First-principles data

| crystal | case | method | remark | result |
|---|---|---|---|---|
| clean (010)-oriented NiSi surface (Pnma convention, b shorter than a and c) | I atom (bonded to 2 Ni of the surface) of reacted HfI4 (split into HfI2 (on Ni and Si), I (on Ni) and I (on Si)), coverage 0.89 per nm² | RPBE ΔSCF on r²SCAN+rVV10 geometries | not checked against measurements; the thin slab distorts; the surface is metastable, as it has a lower form; other products may be lower | I 3d5/2 binding energy shift relative to I bonded to Hf in gas-phase HfI$_{4}$ (work function of the adsorbate-free surface added) -2.71 eV |
| bare Co(0001) | I atom (bonded to 3 Co of the surface; one of 4 alike) of reacted SiI4 (split into Si (on Co) and 4 × I (on Co)), coverage 1.19 per nm² | PBEsol ΔSCF on r²SCAN+rVV10 geometries | not checked against measurements; other products may be lower | I 3d5/2 binding energy shift relative to I bonded to Si in gas-phase SiI$_{4}$ (work function of the adsorbate-free surface added) -1.88 eV |
| bare Ge(100) in the p(2×2) buckled-dimer reconstruction | I atom (bonded to Ge of the surface; one of 2 alike) of reacted SiI4 (split into I2Si (on Ge) and 2 × I (on Ge)), coverage 0.78 per nm² | PBEsol ΔSCF on r²SCAN+rVV10 geometries | not checked against measurements; other products may be lower | I 3d5/2 XPS chemical shift referenced to the I atom bonded to Si in the free SiI$_{4}$ molecule -2.63 eV |
| bare, unpassivated ($\bar{1}$11) surface of the monoclinic polymorph of HfO$_{2}$ | I atom (in I3Si; bonded to Si) of reacted SiI4 (split into I3Si (on Hf and O) and I (on Hf)), coverage 0.76 per nm² | r²SCAN ΔSCF on r²SCAN+rVV10 geometries | not checked against measurements; other products may be lower | I 3d5/2 XPS chemical shift referenced to the I atom bonded to Si in the free SiI$_{4}$ molecule -0.59 eV; initial-state contribution to the I 3d5/2 core-level shift relative to I bonded to Si in gas-phase SiI$_{4}$ 0.23 eV; screening contribution to the I 3d5/2 binding energy shift with respect to I bound to Si in gaseous SiI$_{4}$ -0.82 eV |
| clean CoSi$_{2}$(111) with the surface stacking sequence Si/Co/Si | I atom (bonded to Hf; one of 2 alike) of intact adsorbed HfI4, coverage 0.91 per nm² | PBEsol ΔSCF on r²SCAN+rVV10 geometries | not checked against measurements; at best metastable, as a reacted form is lower | I 3d5/2 binding energy shift relative to I bonded to Hf in gas-phase HfI$_{4}$ (work function of the adsorbate-free surface added) -1.73 eV |